DFT results

Sr3Pd2P3 (space group Cmcm) by DFT-r2SCAN -> crystal density 5.19 g cm⁻³, energy relative to competing phases 34 meV per atom, E_coh 4.08 eV atom⁻¹, total density of states (TDOS) at E_F 0.31 per eV per atom
NaBa2O (space group Cmme) by DFT-r2SCAN -> crystal density 2.87 g cm⁻³, energy relative to competing phases -32 meV per atom, E_coh 3.42 eV atom⁻¹, total density of states (TDOS) at E_F 0.50 per eV per atom
anti-bixbyite Mg3N2 by DFT-r2SCAN -> crystal density 2.74 g cm⁻³, energy relative to competing phases -366 meV per atom, E_coh 3.86 eV atom⁻¹; vs expt.: density 2.712 g/cm³ (298 K), cohesive energy 3.8124 eV per atom (0 K)
Zr3Nb6C8 (space group P-31m) by DFT-r2SCAN -> crystal density 7.24 g cm⁻³, energy relative to competing phases -19 meV per atom, E_coh 7.68 eV atom⁻¹, total density of states (TDOS) at E_F 0.18 per eV per atom
Cd15RhO8Te8 (space group C2) by DFT-r2SCAN -> crystal density 6.48 g cm⁻³, energy relative to competing phases 186 meV per atom, E_coh 2.67 eV atom⁻¹
Ca2Pt4AlSi3 (space group C222), nonmagnetic calculation by DFT-r2SCAN -> crystal density 9.19 g cm⁻³, E_coh 5.50 eV atom⁻¹, total density of states (TDOS) at E_F 0.46 per eV per atom
Cu32Cd15CrO64 (space group C2) by r2SCAN+U -> crystal density 6.72 g cm⁻³, energy relative to competing phases 27 meV per atom, total density of states (TDOS) at E_F 0.09 per eV per atom
Mg16Hf7MoO32 (space group C2/m) by DFT-r2SCAN -> crystal density 5.25 g cm⁻³, energy relative to competing phases 104 meV per atom, E_coh 6.15 eV atom⁻¹
alpha-GeS, nonmagnetic calculation by r2SCAN+rVV10 -> crystal density 4.12 g cm⁻³, E_coh 3.85 eV atom⁻¹; vs expt.: GeS (Pnma): cohesive energy 715 kJ/mol (heats of formation); GeS (orthorhombic, B16 type, Pnma): density 4.2 g/cm³
Er2Ni2Al (space group Immm) by DFT-r2SCAN -> crystal density 8.84 g cm⁻³, energy relative to competing phases -10 meV per atom, total density of states (TDOS) at E_F 0.54 per eV per atom
Ba3SrNb2O9 (space group P-3m1) by DFT-r2SCAN -> crystal density 5.86 g cm⁻³, energy relative to competing phases 8 meV per atom, E_coh 6.27 eV atom⁻¹
NiSi2P3 (space group Imm2) by DFT-r2SCAN -> crystal density 3.35 g cm⁻³, energy relative to competing phases 5 meV per atom, E_coh 4.34 eV atom⁻¹, total density of states (TDOS) at E_F 0.20 per eV per atom
Hg2SnSiP4 (space group I-4) by DFT-r2SCAN -> crystal density 6.00 g cm⁻³, energy relative to competing phases 16 meV per atom, E_coh 2.86 eV atom⁻¹
OsBe7Ge8As16 (space group P1) by DFT-r2SCAN -> crystal density 5.23 g cm⁻³, energy relative to competing phases 85 meV per atom, E_coh 3.63 eV atom⁻¹
Cu18Sc17MoO36 (space group P-3m1) by r2SCANh -> crystal density 4.69 g cm⁻³, energy relative to competing phases 23 meV per atom
double perovskite La2MgTiO6 by DFT-r2SCAN -> crystal density 6.06 g cm⁻³, energy relative to competing phases -29 meV per atom, E_coh 6.70 eV atom⁻¹
VNi2Ir (space group P4/mmm) by DFT-r2SCAN -> crystal density 12.53 g cm⁻³, energy relative to competing phases 3 meV per atom, E_coh 5.61 eV atom⁻¹, total density of states (TDOS) at E_F 0.63 per eV per atom
Ga3SiCN3 (space group Pmn21) by DFT-r2SCAN -> crystal density 5.47 g cm⁻³, energy relative to competing phases 70 meV per atom, E_coh 4.97 eV atom⁻¹
Ba2ZnIn3 (space group Cm) by r2SCAN+rVV10 -> crystal density 6.26 g cm⁻³, energy relative to competing phases 18 meV per atom, E_coh 2.90 eV atom⁻¹, total density of states (TDOS) at E_F 0.44 per eV per atom
Cs2PbTe3 (space group Pnma) by r2SCAN+rVV10 -> crystal density 5.53 g cm⁻³, energy relative to competing phases 53 meV per atom, E_coh 2.87 eV atom⁻¹
Ca3MgTi8F40 (space group Cm) by PBE0 -> crystal density 2.68 g cm⁻³, energy relative to competing phases 39 meV per atom
SrBiFeTiO6 (space group P21) by r2SCAN+U -> crystal density 6.74 g cm⁻³
Hf2N (space group Pnnm) by DFT-r2SCAN -> crystal density 13.41 g cm⁻³, E_coh 7.19 eV atom⁻¹, total density of states (TDOS) at E_F 0.375 per eV per atom
Ag3BiTe4 (space group C2/m) by r2SCANh -> crystal density 7.77 g cm⁻³, energy relative to competing phases 72 meV per atom
Cu2ZnSiTe2S2 (space group C2) by DFT-r2SCAN -> crystal density 5.12 g cm⁻³, energy relative to competing phases 54 meV per atom, E_coh 3.46 eV atom⁻¹
PtPb (space group P63/mmc) by DFT-r2SCAN -> crystal density 14.97 g cm⁻³, energy relative to competing phases -60 meV per atom, E_coh 4.56 eV atom⁻¹, total density of states (TDOS) at E_F 0.48 per eV per atom
Y6FeBi2 (space group P-62m) by DFT-r2SCAN -> crystal density 6.52 g cm⁻³, energy relative to competing phases 8 meV per atom, E_coh 4.28 eV atom⁻¹, total density of states (TDOS) at E_F 0.62 per eV per atom
KSr23Ni24O72 (space group Cm), nonmagnetic calculation by r2SCAN+U -> crystal density 5.29 g cm⁻³, total density of states (TDOS) at E_F 0.16 per eV per atom
BaAg3Cd2 (space group P6/mmm) by DFT-r2SCAN -> crystal density 7.87 g cm⁻³, energy relative to competing phases 5 meV per atom, E_coh 2.35 eV atom⁻¹, total density of states (TDOS) at E_F 0.39 per eV per atom
KAgBi2O4 (space group C2) by r2SCAN+rVV10 -> crystal density 7.79 g cm⁻³, energy relative to competing phases 63 meV per atom, E_coh 3.74 eV atom⁻¹
Zr2NbC3 (space group P-3m1) by DFT-r2SCAN -> crystal density 6.95 g cm⁻³, energy relative to competing phases 3 meV per atom, E_coh 7.66 eV atom⁻¹, total density of states (TDOS) at E_F 0.26 per eV per atom
Sr2Zn2As3 (space group C2/m) by DFT-r2SCAN -> crystal density 5.25 g cm⁻³, energy relative to competing phases -2 meV per atom, E_coh 3.11 eV atom⁻¹